[PBEsol ΔSCF on r2SCAN+rVV10 geometries] amorphous Al2O3 surface with F at an areal density of 7.2 atoms/nm², surface Al atom (bonded to F and 4 O, and to P of the adsorbate; 1.8 Å below the adsorbate-free surface's top heavy atom) beside intact adsorbed PH3, adsorption density 0.90 nm⁻² (remark: its lab check passed, but had no case like this; one small patch, and a learned potential made the glass; the surface is metastable, as it has a lower form; its calibration, in a metal, may not carry over): Al 2p3/2 core ionization energy (relative to the vacuum level of the surface with no adsorbate, calibrated using one experimental peak) = 81.42 eV